{"compound": "tetragonal Sr2TiTaO6", "space_group": "#123", "method": "DFT (PBE)", "DOS within ~0.2 eV of EF [states/eV per atom]": 0.221}
{"compound": "trigonal TiVS4", "space_group": "#164", "system": "same cell size and shape as TiSnS4", "method": "r²SCAN+rVV10", "remark": "doubtful", "DOS within ~0.2 eV of EF [states/eV per atom]": 0.379, "electron spin polarization in an energy window around EF [%]": 84.97}
{"compound": "tetragonal TiTaO4", "space_group": "#115", "method": "optB86b-vdW+U", "DOS within ~0.2 eV of EF [states/eV per atom]": 0.114, "electron spin polarization in an energy window around EF [%]": 64.73, "maximum local spin moment [Bohr magnetons]": 0.901}
{"compound": "monoclinic SnCd3S4", "space_group": "#6", "system": "same cell size and shape as SnGe3S4", "method": "rev-vdW-DF2", "DOS within ~0.2 eV of EF [states/eV per atom]": 0.098}
{"compound": "Bi4SeTe5", "space_group": "Cm", "system": "at 4 GPa", "method": "vdW-DF-cx", "DOS within ~0.2 eV of EF [states/eV per atom]": 0.068}
{"compound": "trigonal SnBiBr", "space_group": "#156", "method": "TPSS", "remark": "doubtful", "DOS within ~0.2 eV of EF [states/eV per atom]": 0.374}
{"compound": "TaWMo3P5", "space_group": "P3m1", "system": "-2.4% biaxial strain in the (10-10) plane, other dimensions held", "method": "optB88-vdW", "DOS within ~0.2 eV of EF [states/eV per atom]": 0.377}
{"compound": "Cd3ZnSe4", "space_group": "R-3m", "method": "AM05", "DOS within ~0.2 eV of EF [states/eV per atom]": 0.327}